DFT results

[PBE0-D3(BJ)] gas-phase reaction WCl4(NH2)2 → WCl3(NH2)2 + Cl: initial-state W-Cl bond length for the ligand that is lost = 2.307 Å, total Mayer-Wiberg bond order to the leaving ligand = 0.84, relaxed force constant of the breaking bond = 183 N/m, net Bader charge on the leaving group in the reactant = -0.51 e, electronic dissociation energy to unrelaxed fragments = 379 kJ/mol
[PBE0-D3(BJ)] the gas-phase reaction WCl2 → WCl + Cl (remark: a ground state's spin is unsure): initial-state W-Cl bond length for the ligand that is lost = 2.257 Å, total Mayer-Wiberg bond order to the leaving ligand = 0.96, relaxed force constant of the breaking bond = 264 N/m, net Bader charge on the leaving group in the reactant = -0.58 e, electronic dissociation energy to unrelaxed fragments = 436 kJ/mol
[PBE0-D3(BJ)] gas-phase reaction WCl3(OH)3 → WCl2(OH)3 + Cl: initial-state W-Cl bond length for the ligand that is lost = 2.388 Å, total Mayer-Wiberg bond order to the leaving ligand = 0.73, relaxed force constant of the breaking bond = 146 N/m, net Bader charge on the leaving group in the reactant = -0.58 e, electronic dissociation energy to unrelaxed fragments = 329 kJ/mol
[PBE0-D3(BJ)] gas-phase reaction WCl3(NH2)3 → WCl2(NH2)3 + Cl: initial-state W-Cl bond length for the ligand that is lost = 2.350 Å, total Mayer-Wiberg bond order to the leaving ligand = 0.74, relaxed force constant of the breaking bond = 177 N/m, net Bader charge on the leaving group in the reactant = -0.57 e, electronic dissociation energy to unrelaxed fragments = 400 kJ/mol